[r2SCAN+rVV10] C32H32CuN2O10 (P-1): volume = 9.2 Å³/atom
[r2SCAN meta-GGA] Cr8FeS16Zn3 (R3m): electrons per atom (filled shells, Zn 3d) = 10, band centre from the valence band top (filled shells, Zn 3d) = -7.35 eV, electrons per atom (filled shells, Fe 3d) = 6.4, band centre from the valence band top (filled shells, Fe 3d) = -3.18 eV, electrons per atom (filled shells, Cr 3d) = 4.7, band centre from the valence band top (filled shells, Cr 3d) = -2.75 eV
[r2SCAN meta-GGA] Mo2RhTi2 (I4/mmm): nearest neighbours (Mo–Mo) = 2.67 Å, nearest neighbours (Ti–Rh) = 2.70 Å
[r2SCAN meta-GGA] C18H10N4O4Zn (P-1): r2SCAN gap without the coupling = 2.57 eV
[r2SCAN+rVV10] Rb5CoO2Se (P4/mmm): hole mass (in the ab plane) = 16 m_e
[r2SCAN+rVV10 shifted to the HSE06 gap] Mg5MnSb4 (P3m1): refractive index at long wavelengths = 3.54, electronic permittivity = 12.6, refractive index at 589 nm = 4.57, birefringence at long wavelengths = 0.197, birefringence at 589 nm = 0.836, onset of direct absorption at 1 per μm = 1.29 eV
[r2SCAN meta-GGA] CuTa2O6 (P-1): shear modulus = 58.2 GPa, Young's modulus = 149 GPa, Poisson ratio = 0.28, density = 7.75 g/cm³, hydrostatic bulk modulus = 96.2 GPa, universal anisotropy index = 1.5
[r2SCAN+rVV10 shifted to the HSE06 gap] 6H-I2Pb: onset of direct absorption at 1 per μm = 3.26 eV, calculated onset above band gap = 0.32 eV, onset of direct absorption at 10 per μm = 3.71 eV, direct absorption at 589 nm = 0.00 per μm, efficiency of an ideal solar cell 0.5 μm thick by direct absorption = 3.0 %
[r2SCAN+rVV10] C12H10N4 (P21/c): elastic constant (C46) = 1.5 GPa
[r2SCAN+U] CoCu2Mn3O24P6 (P1): volume = 11.7 Å³/atom
[r2SCAN+rVV10] Br8H2PuTl (P-1): elastic constant (C24) = 1.9 GPa, elastic constant (C25) = 0.6 GPa, elastic constant (C26) = -0.1 GPa, elastic constant (C34) = -1.9 GPa, elastic constant (C35) = -1.4 GPa, elastic constant (C36) = 0.2 GPa
[r2SCAN meta-GGA] Ag2Ba5F12 (C2/m): energy of formation = -3.45 eV/atom
[r2SCAN+U] MnNi2O6Sn (R3): bulk over shear modulus = 2.01, longitudinal sound speed = 7.39 km/s, transverse sound speed = 4.04 km/s, mean sound speed = 4.50 km/s, Debye temperature = 618 K, minimum lattice thermal conductivity = 1.8 W/(m K)
[HSE06 hybrid DFT] CoLaMnO6Sr (Cm): sizes of the largest moments within atomic spheres (Co) = 3.01 μB, sizes of the largest moments within atomic spheres (Mn) = 2.68 μB, sizes of the largest moments within atomic spheres (O) = 0.15 μB
[HSE06 hybrid DFT] H8Mg2MnSr (P-3m1): calculated band gap = 2.46 eV
[r2SCAN+U] CrSiO3 (C2/c): energy above hull = 110 meV/atom, density = 3.69 g/cm³
[r2SCAN + SOC] F6FrTa (R-3): valence spin splitting = 0.00 meV, valence spin splitting coefficient α = 0.00 eV Å, conduction split off energy = 0.48 eV, conduction spin splitting = 0.00 meV, conduction spin splitting coefficient α = 0.00 eV Å
[r2SCAN meta-GGA] F2OTi (P4/mmm): electron density of states mass = 3.4 m_e, effective density of conduction states at 300 K = 1.6e+20 per cm³, distance to the next conduction band = 0.12 eV, hole mass = 1.0 m_e, hole density of states mass = 6.3 m_e, effective density of valence states at 300 K = 3.9e+20 per cm³
[r2SCAN+U+rVV10] K2MgMnCl6 (R-3m): energy above hull = 34 meV/atom, density = 2.46 g/cm³
[r2SCAN meta-GGA] ZnIrAsO6 (P-31c): electrons per atom (filled shells, As 4p) = 1.1, band centre from the Fermi level (filled shells, As 4p) = -6.92 eV, electrons per atom (filled shells, O 2p) = 4.9, band centre from the Fermi level (filled shells, O 2p) = -4.34 eV
[r2SCAN meta-GGA] H7K4O18P4Ru2 (P21/c): energy of formation = -1.86 eV/atom
[r2SCAN meta-GGA] AgHfZn (P4/nmm) (remark: metallic, and in good metals electrons carry most of the heat): electronic thermal conductivity by Wiedemann Franz at 300 K = 28 W/(m K), bulk over shear modulus = 2.49, longitudinal sound speed = 3.96 km/s, transverse sound speed = 2.03 km/s, mean sound speed = 2.27 km/s, Debye temperature = 259 K, minimum lattice thermal conductivity = 0.66 W/(m K)
[r2SCAN+rVV10] S5Sb2Sr2 (P21/c): bulk over shear modulus = 1.91, longitudinal sound speed = 3.70 km/s, transverse sound speed = 2.06 km/s, mean sound speed = 2.29 km/s, Debye temperature = 225 K, minimum lattice thermal conductivity = 0.47 W/(m K)
[r2SCAN meta-GGA] Ca3Li4N6Sn2 (C2/m): electrons per atom (filled shells, Sn 5s) = 1.0, band centre from the valence band top (filled shells, Sn 5s) = -8.20 eV, electrons per atom (filled shells, Sn 5p) = 1.3, band centre from the valence band top (filled shells, Sn 5p) = -3.08 eV, electrons per atom (filled shells, N 2p) = 4.6, band centre from the valence band top (filled shells, N 2p) = -1.64 eV